Calculated properties

## low-density a-InGaZnO4 (ρ = 5.53 g/cm³), O atom (neighbours Ga at 1.89 Å (which has 5 O), Zn at 1.94 Å (4 O), Zn at 1.95 Å (4 O); 2.92 Å from the defect) at interstitial H (charge -1; as H on metal; nearest metals Zn at 1.6 Å, Zn at 1.7 Å, In at 2.3 Å, Ga at 3.3 Å and Zn at 3.5 Å)
LAK on r2SCAN geometries results
remark: such values missed their lab check; a learned potential made the glass; usually not the lowest form at this charge; the sign means little, as η is near 1
¹⁷O quadrupole coupling C_Q (eQV_zz/h): -4.68 MHz
asymmetry parameter η of the electric field gradient tensor: 0.92